G0W0@ωB97X-D3(BJ)//ωB97X-D3(BJ) gives gaseous BeF2 (name: beryllium difluoride) a binding energy of the occupied level numbered 1 from the HOMO, degenerate sets counted once of 15.5 eV.
G0W0@ωB97X-D3(BJ)//ωB97X-D3(BJ) predicts that gaseous LaCl3(NHMe2) (name: trichloro(dimethylamine)lanthanum) (remark: not checked against measurements) has a binding energy of the occupied level numbered 1 from the HOMO, degenerate sets counted once of 10.9 eV, a binding energy of the occupied level numbered 2 from the HOMO, degenerate sets counted once of 11.2 eV, a binding energy of the occupied level numbered 3 from the HOMO, degenerate sets counted once of 11.6 eV, a binding energy of the occupied level numbered 4 from the HOMO, degenerate sets counted once of 11.6 eV, a binding energy of the occupied level numbered 5 from the HOMO, degenerate sets counted once of 11.7 eV and a binding energy of the occupied level numbered 6 from the HOMO, degenerate sets counted once of 11.9 eV.
G0W0@ωB97X-D3(BJ)//ωB97X-D3(BJ) gives gaseous SiCpF2 (name: (cyclopentadienyl)difluorosilicon) (remark: not checked against measurements) a binding energy of the occupied level numbered 1 from the HOMO, degenerate sets counted once of 9.0 eV, a binding energy of the occupied level numbered 2 from the HOMO, degenerate sets counted once of 9.2 eV, a binding energy of the occupied level numbered 3 from the HOMO, degenerate sets counted once of 10.6 eV, a binding energy of the occupied level numbered 4 from the HOMO, degenerate sets counted once of 11.0 eV, a binding energy of the occupied level numbered 5 from the HOMO, degenerate sets counted once of 13.1 eV and a binding energy of the occupied level numbered 6 from the HOMO, degenerate sets counted once of 13.4 eV.
G0W0@ωB97X-D3(BJ)//ωB97X-D3(BJ) gives gaseous Nb(OEt)5 (name: pentaethoxoniobium) (remark: not checked against measurements) a binding energy of the occupied level numbered 1 from the HOMO, degenerate sets counted once of 9.8 eV, a binding energy of the occupied level numbered 2 from the HOMO, degenerate sets counted once of 10.0 eV, a binding energy of the occupied level numbered 3 from the HOMO, degenerate sets counted once of 10.2 eV, a binding energy of the occupied level numbered 4 from the HOMO, degenerate sets counted once of 10.6 eV, a binding energy of the occupied level numbered 5 from the HOMO, degenerate sets counted once of 11.1 eV and a binding energy of the occupied level numbered 6 from the HOMO, degenerate sets counted once of 11.3 eV.